Computed values

compound, space group, case, method, remark, result
CuIrRhSc3, C2/m, -, r2SCAN meta-GGA, -, mass per unit volume 8.134 g/cm^3; average nearest-neighbour interatomic distance 2.784 Å; lattice parameter a 9.190 Å; cell parameter along the b axis 6.355 Å; lattice constant c 7.275 Å; β angle of the conventional unit cell 108.4 degrees
CaGeZn, P-6m2, "neutral vacant Zn site (site 1 of 2), 36-atom cell", DFT-LDA, "doubtful: the average over energy may be far from the value at the Fermi level itself, and can even change the other way", electronic density of states near the Fermi level (within about 0.4 eV) 0.341 states/eV per atom